First-principles data

HSE06 with spin–orbit coupling predicts that the junction between InₓGa₁₋ₓAs (x = 0.8125) and GaAs₁₋ₓSbₓ (x = 0.5), (001) orientation, at the in-plane lattice constant of GaAs₀.₅Sb₀.₅ has a conduction-band edge of GaAs₀.₅Sb₀.₅ above that of In₀.₈₁₂₅Ga₀.₁₈₇₅As of 0.596 eV, a valence-band edge of In₀.₈₁₂₅Ga₀.₁₈₇₅As above that of GaAs₀.₅Sb₀.₅ of -0.268 eV, a theoretical band gap of In₀.₈₁₂₅Ga₀.₁₈₇₅As of 0.426 eV and a theoretical band gap of GaAs₀.₅Sb₀.₅ of 0.754 eV.
a dielectric-dependent hybrid with spin–orbit coupling predicts that the junction between LaScO₃ and SrSnO₃, (001) orientation, at the in-plane lattice constant of LaScO₃ (remark: this method failed a lab check: barrier for electrons) has a conduction-band edge of SrSnO₃ above that of LaScO₃ of -2.50 eV.
a dielectric-dependent hybrid with spin–orbit coupling predicts that the junction between β-Al₀.₂₅In₀.₅Ga₁.₂₅O₃ and β-AlGaO₃, (010) orientation, at the in-plane lattice constant of β-Ga₂O₃ has a conduction-band edge of β-AlGaO₃ above that of β-Al₀.₂₅In₀.₅Ga₁.₂₅O₃ of 1.40 eV, a theoretical band gap of β-Al₀.₂₅In₀.₅Ga₁.₂₅O₃ of 4.58 eV and a theoretical band gap of β-AlGaO₃ of 6.12 eV.
HSE06 with spin–orbit coupling gives In0.125Al0.8125Ga0.0625As0.0625P0.9375/AlP on In0.125Al0.8125Ga0.0625As0.0625P0.9375(001) a conduction-band edge of AlP above that of In₀.₁₂₅Al₀.₈₁₂₅Ga₀.₀₆₂₅As₀.₀₆₂₅P₀.₉₃₇₅ of -0.171 eV, a valence-band edge of In₀.₁₂₅Al₀.₈₁₂₅Ga₀.₀₆₂₅As₀.₀₆₂₅P₀.₉₃₇₅ above that of AlP of 0.145 eV, a theoretical band gap of In₀.₁₂₅Al₀.₈₁₂₅Ga₀.₀₆₂₅As₀.₀₆₂₅P₀.₉₃₇₅ of 2.15 eV and a theoretical band gap of AlP of 2.13 eV.